wurtzite-structure ZnO with 50% of its cation sites occupied by Mg, zero external stress, random alloy modelled by one Zn24Mg24O48 SQS
functional: hybrid DFT (HSE06)
remark: the same calculation in r2SCAN+rVV10 missed its lab check
optical permittivity perpendicular to c: 3.17
optical permittivity along c: 3.22

amorphous SiO2 with 4.1 OH/nm², reaction O-H* + Mo(PhEt)2 → O-Mo(PhEt)(PhEt·H)* (Mo(PhEt)2 = bis(ethylbenzene)molybdenum) at a full inhibitor layer of acetic acid (bound by AcOH + OH* → C2H3O2* + H2O; 3.4 per nm²), less one molecule per cell,, 1.45 nm² slab cell, gas phase at 10 Pa
functional: transition-state theory on rev-vdW-DF2//r2SCAN+rVV10
remark: not checked against measurements; a structure isn't fully relaxed; an unconfirmed saddle; one patch of a glass that a learned potential made; the slab has a lower form; with estimated vibrations
log10 of the rate constant of the reaction from the adsorbed state in s⁻¹ (250 °C): -6.3

amorphous InGaZnO4, Ga atom (neighbours O at 1.82, 1.85, 1.87 and 1.91 Å; nearest metal Ga at 3.04 Å; 4.22 Å from the defect) at an O vacancy (charge +1; the missing O was bonded to 1 In and 2 Ga; nearest metals Ga at 2.2 Å, In at 2.3 Å, Ga at 2.9 Å, In at 2.9 Å and Zn at 3.6 Å)
functional: DFT (r2SCAN)
remark: not checked against measurements; a learned potential made the glass; this method's Ga and In couplings were 30 to 70% too small in two measured radicals; the isotropic part lacks core polarization; this form is never the stable one in HSE06
isotropic ⁶⁹Ga hyperfine coupling: 57.0 MHz
principal ⁶⁹Ga hyperfine value (smallest in size): 54.0 MHz
principal ⁶⁹Ga hyperfine value (middle in size): 54.3 MHz
principal ⁶⁹Ga hyperfine value (largest in size): 62.9 MHz

amorphous In-Ga-Zn oxide (In:Ga:Zn = 1:3:2), O atom (bonded to 1 In, 1 Ga and 1 Zn; 2.92 Å from the defect) at an O vacancy holding two H (charge +2; as one H on metal and a hydroxyl; the missing O was bonded to 2 In, 1 Ga and 1 Zn; nearest metals Ga at 1.7 Å, In at 2.2 Å, Zn at 2.6 Å, In at 2.7 Å and Ga at 3.7 Å)
functional: DFT (r2SCAN)
remark: not checked against measurements; a learned potential made the glass; without the cell's charged background, about 0.2 eV higher per unit of positive charge; with the core hole its sign may differ
initial-state O 1s binding-energy shift (relative to its element's mean in the defect-free film): -0.10 eV
initial-state O 1s binding-energy shift (relative to the same atom without the defect): 0.00 eV

cubic GaSb, P at the Sb position (P_Sb), 1 × 10²⁰ neutral defects per cubic centimeter
functional: r2SCAN + T-matrix and Boltzmann transport
remark: this method missed its lab check
reduction of the lattice thermal conductivity at 300 K: 28 %
added thermal resistivity at 300 K: 11 m K/kW

P–O hydrolysis of PO(OH)2-OSi(OH)3 (PSG cluster model) in pure water, extra explicit H2O: 3, medium: pure water, mechanism: associative
functional: ωB97M-V/SMD//B3LYP-D4
remark: this method missed its lab check; in ωB97M-V/SMD it lies below a neighboring minimum, so is no barrier from that side
Gibbs energy of the second transition state relative to the separated reactants (H transfer, 25 °C): 93.9 kJ/mol

freestanding ZrO2 membrane with (112) faces and 8 cation layers, derived from the tetragonal P42/nmc polymorph, orientation given for a 3.6 × 3.6 × 5.2 Å bulk cell, excess oxygen bound as peroxide, 1 O per 37 Å² cell on each surface
functional: r2SCAN+rVV10
remark: not checked against measurements
polar displacement of the cations relative to the anions in the film's middle (in-plane magnitude): 0.048 Å
polar displacement of the cations relative to the anions in the film's middle (out-of-plane magnitude): 0.000 Å

α-Al2O3 (space group R-3c, No. 167), Re at the Al position (Re_Al), q = +1, 3 unpaired spins
functional: DFT (r2SCAN)
on-site force constant of Re (softest direction): 39.4 eV/Å²
on-site force constant of Re (intermediate direction): 44.9 eV/Å²
on-site force constant of Re (stiffest direction): 44.9 eV/Å²

bare Ir(111) surface, surface Ir atom (bonded to 9 Ir, and to Cl of the adsorbate; 0.1 Å above the adsorbate-free surface's top heavy atom; one of 3 alike) beside intact adsorbed SiHCl3, surface coverage 0.98 nm⁻²
functional: r2SCAN on r2SCAN+rVV10 geometries
remark: partly dissociated, with a bond stretched by over 18%; at best metastable, as a reacted form is lower
Bader charge of Ir (ground state): 0.09 e
Bader charge of Ir (with the core hole, counting its charge): -0.07 e

Ge(100)-(2×1), with one H on each dimer atom, reaction Ge-H* + SiH3Cl → Ge-SiH3* + HCl, 1.28 nm² cell
functional: r2SCAN+rVV10
H-Cl distance at the transition state (a bond that the reaction forms): 2.03 Å
Si-Ge distance at the transition state (a bond that the reaction forms): 2.74 Å
Ge-H distance at the transition state (a bond that the reaction breaks): 1.80 Å
Si-Cl distance at the transition state (a bond that the reaction breaks): 3.08 Å
lower bound on the transition state's imaginary frequency: 302 cm-1

F-43m InP containing 7.3×10²⁰ cm⁻³ of Si_P defects (3.7% of P sites), ordered doping with neutral centers, lattice parameters constrained to undoped r2SCAN+rVV10 values, excluding spin-orbit coupling
functional: TASK on r2SCAN geometries
remark: not checked against measurements
Fermi level below the valence band edge: 0.198 eV
Fermi level below the conduction band edge: 1.880 eV

substitutional Ta at the Ni site 0.7 Å below the Si-terminated NiSi2(111) surface
functional: BEEF-vdW on rescaled rev-vdW-DF2 geometries
remark: the same calculation in rev-vdW-DF2 missed its lab check on pure metals
substitution energy (Ta taken from solid Ta, Ni returned to ferromagnetic solid Ni): 1.69 eV

gaseous LaHCl2, name: dichlorohydridolanthanum
functional: ωB97X-D3(BJ)
zero-point energy: 0.167 eV

gaseous RuH2, name: ruthenium dihydride
functional: r2SCAN-D4//ωB97X-D3(BJ)
remark: not checked against measurements
vertical ionization energy: 8.37 eV
adiabatic ionization energy (the cation is rearranged): 7.69 eV
vertical electron affinity: 0.60 eV
adiabatic electron affinity: 0.85 eV
anion vertical detachment energy: 1.95 eV

aqueous-phase reaction between CH3C(O)OOH and SiH3(GeH3) forming CH3COOH and SiH3(OGeH3), un-ionized molecules at 1 M in pure water, without explicit solvation
functional: DLPNO-CCSD(T)/CBS//B3LYP-D4 plus ωB97M-V/SMD solvation
remark: checked against only a few measurements
Gibbs energy of reaction at 25 °C: -434.7 kJ/mol

TiSi2 (space group Fddd), dissolved Mo, rich limits set by the pure elements or spontaneous vacancies, ignoring other compounds
functional: RPBE on r2SCAN geometries
remark: the same calculation in r2SCAN missed its lab check
equilibrium activation energy of diffusion by Ti vacancies, from its most stable site (Ti-rich): 8.55 eV
equilibrium activation energy of diffusion by Ti vacancies, from its most stable site (Si-rich): 7.00 eV

an O vacancy in amorphous In-Zn oxide (In:Zn = 2:1), mean over 6 sites with 3 In + 1 Zn around the O site
functional: hybrid DFT (HSE06)
remark: a learned potential made the glass; not checked against measurements; the RPA puts such levels lower in energy; leaves out sites that trap nothing; some of its traps are shallow in r2SCAN, and may ionise in a larger cell
transition level below conduction band (+2/0, with both charges kept at one site): -0.60 eV

wurtzite GaN (space group P63mc), Ca on Ga's site, net spin 1 μB at charge 0 and 0 μB at charge -1
functional: DFT (r2SCAN)
mass-weighted displacement ΔQ between the charge states (0/-1): 0.81 amu^½ Å
largest displacement of an atom between the charge states (0/-1): 0.06 Å

Al3Sc (space group Pm-3m, No. 221), Nb at the Sc position (Nb_Sc)
functional: RPBE
remark: not checked against measurements
formation energy relative to that of Nb's most stable site (extreme Al-rich limit, where a native defect costs no energy): 0.00 eV
formation energy relative to that of Nb's most stable site (extreme Sc-rich limit, where a native defect costs no energy): 0.56 eV
formation energy relative to that of Nb's most stable site (chemical potentials midway between their two extremes): 0.00 eV

otherwise H-covered Si(001)-2×1 with unrebonded SB steps, reaction SiH3Cl(g) → SiH2Cl* + H* (dissociative adsorption) at two neighbouring atoms of a step's edge (bare Si and bare Si), 4.73 nm² cell
functional: r2SCAN+rVV10
remark: this method missed its lab check on barriers; a spin crossing wasn't calculated; its electronic state is in doubt
activation barrier (from the adsorbed state): 0.19 eV
transition-state energy (relative to the separated reactants): -0.10 eV
reverse barrier: 2.28 eV
overall barrier (largest rise from any state to a later one): 0.19 eV

Mo (space group Im-3m, No. 229), In_Mo at the unstable stacking fault along the 1/2[1-11] slip path on (110)
functional: DFT (r2SCAN)
Bader charge of In (on the site nearest the fault plane): -0.11 e
distance from In to its nearest atom (on the site nearest the fault plane): 2.796 Å
Bader charge of In (far from the fault): -0.07 e
distance from In to its nearest atom (far from the fault): 2.804 Å
relaxation volume (far from the fault): 3.9 Å³

Si2N2O (space group Cmc21, No. 36), vacancy-H pair (V_N–H_i), charge -1, spin 1/2, about C1 symmetry, nucleus: Si with 1 O at 1.68 Å, 2 N at 1.78 to 1.80 Å and 1 Si at 2.52 Å, 2.69 Å from the atom with the most spin
functional: hybrid DFT (HSE06)
remark: this charge is never the stable one
net spin on the atom (in its Voronoi cell): 0.180 electrons
net s spin on the atom (in its PAW sphere): 0.009 electrons
net p spin on the atom (in its PAW sphere): 0.035 electrons
net d spin on the atom (in its PAW sphere): 0.026 electrons

freestanding HfO2 membrane with (101) faces and 6 cation layers, derived from the tetragonal P42/nmc polymorph, Miller indices refer to a 3.6 × 3.6 × 5.2 Å cell, 1×2 supercell, clean surfaces
functional: one-shot HSE06 on r2SCAN+rVV10 orbitals and geometries
remark: not checked against measurements; it may have no barrier to the lower form; only metastable; the k-mesh can miss a band edge
ionisation energy (mean of both faces): 8.02 eV
electron affinity (mean of both faces): 1.87 eV
computed band gap (counting any surface states): 6.15 eV

dissociation of adsorbed O2 into 2 O adatoms on the Si-terminated Mo5Si3(110) surface
functional: optB88-vdW//rev-vdW-DF2
remark: not checked against measurements
reaction energy (each species adsorbed separately): -4.46 eV

step in which adsorbed CH3C(O)2CHC(CH)O and adsorbed O react to give adsorbed CH3C(O)2CC(CH)O and adsorbed OH on Ru(10-15)
functional: harmonic transition-state theory on optB88-vdW//rev-vdW-DF2
remark: the same calculation in rev-vdW-DF2 missed its lab check on barriers
log10 of the forward rate constant in s⁻¹ (200 °C, per site at unit coverages): -5.1
log10 of the forward rate constant in s⁻¹ (300 °C, per site at unit coverages): -1.9
log10 of the forward rate constant in s⁻¹ (400 °C, per site at unit coverages): 0.3
log10 of the backward rate constant in s⁻¹ (300 °C, per site at unit coverages): -1.5

beta-Si3N4, Si-O pair (Si_N–O_i), charge 0, spin 1/2, on the N site with 3 Si at a mean 1.74 Å, about C1 symmetry, nucleus: Si with 4 N at 1.72 to 1.82 Å, 3.0 Å from the atom with the most spin
functional: PBEsol on HSE06 geometries
remark: this charge is never the stable one; the isotropic part lacks core polarization
isotropic ²⁹Si hyperfine coupling a: -22.3 MHz
axial ²⁹Si hyperfine coupling b (A∥ = a + 2b): -0.65 MHz

W (space group Im-3m, No. 229), Fuchs–Sondheimer p = 0, no grain-boundary scattering, averaged over orientations
functional: RPBE + a Boltzmann size-effect model
thin-film resistivity at 295 K (5 nm thick): 13.8 μΩ cm
thin-film resistivity at 295 K (10 nm thick): 9.84 μΩ cm
thin-film resistivity at 295 K (20 nm thick): 7.69 μΩ cm
thin-film resistivity at 295 K (50 nm thick): 6.35 μΩ cm

free-standing MoSi2N4 monolayer with an Cl adatom
functional: rev-vdW-DF2
most stable charge with Fermi level in mid gap: -1 e

triclinic IrTe2 (space group P-1, No. 2), crystal structure from r²SCAN, cell edges a, b, c in order of increasing length
functional: PBEsol + Boltzmann transport with a constant mean free path
remark: not checked against measurements; without dispersion, so weakly bound layers or chains may lie too far apart
transverse orbital magnetoresistance Δρ/ρ (averaged over three axes, with field times mean free path at 100 T nm): 3.5 %
transverse orbital magnetoresistance Δρ/ρ (averaged over three axes, with field times mean free path at 1000 T nm): 92 %
longitudinal orbital magnetoresistance Δρ/ρ (averaged over three axes, with field times mean free path at 100 T nm): 1.6 %
longitudinal orbital magnetoresistance Δρ/ρ (averaged over three axes, with field times mean free path at 1000 T nm): 28 %

the reaction SiH2I* → SiHI* + H* on Si-terminated tetragonal WSi2(112)
functional: rev-vdW-DF2
Si-H distance in the transition state (breaking bond): 1.60 Å
magnitude of the transition state's imaginary frequency (rigid slab): 50 cm-1
net Bader charge on the adsorbate in the transition state: -0.20 e
zero-point correction to the forward barrier: -0.05 eV

a Si dangling bond (backed by three C) with added F near the interface of SiO2 on 4H-SiC(1-100), 0.3 Å into the 4H-SiC from interface 1
functional: hybrid DFT (HSE06)
remark: one site in one model; the site was built around H, so may be tight; a lower structure may be missing; not checked against measurements
passivation reaction energy (negative if exothermic) exchanging atoms with F2 molecules (Fermi level at mid-gap of 4H-SiC): -5.58 eV
passivation reaction energy (negative if exothermic) from HF, releasing 1/2 H2 (Fermi level at mid-gap of 4H-SiC): -2.67 eV

SnO + OH dissociation channel of the isolated SnO(OH) molecule
functional: ωB97M-V//ωB97X-D3(BJ)
remark: not checked against measurements
bond dissociation energy at 0 K: 2.01 eV